Computed values

ordered InP0.2Sb0.8 [No. 65] (pressurized to 2 GPa) was studied in LDA, where its N(E) within ~0.2 eV of E_F equals 0.480 states/eV per atom.

NbOBrI2 [C2/m] (at 2 GPa) was studied in vdW-DF-cx, where its cell volume per atom equals 26.1 Å³/atom.

Within PET-MAD-S 1.6 (machine-learned potential), ordered Ge0.5Sn0.5S0.5Te0.5 [No. 123] (remark: without LO-TO splitting) is found to have a maximum zone-center phonon frequency (no LO-TO splitting) of 118 cm^-1.

Within GGA-PBEsol, N4Ti5 [No. 166] (cell parameters taken from Hf5N4) (remark: doubtful: a control may not isolate what it is meant to, or may not be quite as described) is found to have a N(E) within ~0.2 eV of E_F of 0.669 states/eV per atom.